## methylated amorphous SiO2 with 2.8 Si-CH3/nm² and 1.4 OH/nm² (model of SiOCH), reaction Ru(acac)2(CO)2 → Ru(acac)2(CO)* + CO (Ru(acac)2(CO)2 = bis(acetylacetonato)dicarbonylruthenium) at a full inhibitor layer of (dimethylamino)trimethylsilane (bound by SiMe3(NMe2) + H* → SiC3H9* + C2H7N; 0.7 per nm²), 1.45 nm² cell, gas at 10 Pa
transition-state theory on r²SCAN+rVV10 results
remark: not checked against measurements; one patch of a glass that a learned potential made; the slab may have a lower form; with estimated vibrations
log10 of the site-normalised net rate (s⁻¹) at 150 °C, parallel reactions not considered: -19.1
log10 of the site-normalised net rate (s⁻¹) at 250 °C, parallel reactions not considered: -16.1
log10 of the site-normalised net rate (s⁻¹) at 350 °C, parallel reactions not considered: -14.0